Calculated properties

- Ge solute diffusion in the bcc Mo lattice: RPBE (remark: the same calculation in r2SCAN missed its lab check) Arrhenius activation energy for diffusion, including any point-defect formation term 3.76 eV
- O diffusion along the (11-21)[1-100] symmetric tilt grain boundary in hcp Ti: RPBE (remark: the same calculation in r2SCAN missed its lab check) sum of migration energy along [1-100] and any defect formation energy 2.14 eV, sum of migration energy along [11-2-6] and any defect formation energy 2.14 eV, change in diffusion activation energy from bulk to boundary (direction of lowest activation energy) 0.20 eV, Qgb,min − Q_bulk + E_seg 0.20 eV
- interphase-boundary diffusion of H along the coincidence-matched Cu(111)/Ti(0001) interface, matched at 4:3 surface cells, rotated by 30°, Ti strained by -0.6% and -0.6%: GGA-PBEsol (remark: the same calculation in r2SCAN missed its lab check; an idealized interface; the defect probably lies lower away from the interface) sum of migration energy along [-101] and any defect formation energy 0.35 eV, sum of migration energy along [1-21] and any defect formation energy 0.35 eV, change in diffusion activation energy from bulk to boundary (direction of lowest activation energy) -0.05 eV, Qgb,min − Q_bulk + E_seg -0.70 eV
- P diffusion along the coincident-site Cu(111)/TaN(0001) heterointerface (Ta-terminated, WC-type TaN), matched at 4:3 surface cells, rotated by 30°, TaN strained by -0.6% and -0.6%: GGA-PBEsol (remark: the same calculation in r2SCAN missed its lab check; an idealized interface) sum of migration energy along [-101] and any defect formation energy 0.95 eV, sum of migration energy along [1-21] and any defect formation energy 0.95 eV